Computed values

## CdBi4Te7 (P-3m1)
the study of doping limits (r2SCAN+rVV10, against HSE06's band edges) results
n-type doping limit below the conduction-band bottom: 0.216 eV
p-type doping limit above the valence-band top: 0.36 eV

## ordered Cd0.75Zn0.25Te (I-42m)
the study of doping limits (r2SCAN, against HSE06's band edges) results
n-type doping limit below the conduction-band bottom: -0.25 eV
p-type doping limit above the valence-band top: -0.32 eV

## monoclinic As2Se3 (P2_1/c)
the study of doping limits (r2SCAN+rVV10, against HSE06's band edges) results
n-type doping limit below the conduction-band bottom: 0.23 eV
p-type doping limit above the valence-band top: -0.08 eV

## Hg2MgSe3 (Imm2)
the study of doping limits (r2SCAN+rVV10, against HSE06's band edges) results
n-type doping limit below the conduction-band bottom: -0.49 eV
p-type doping limit above the valence-band top: 0.13 eV
higher doping limit: 0.13 eV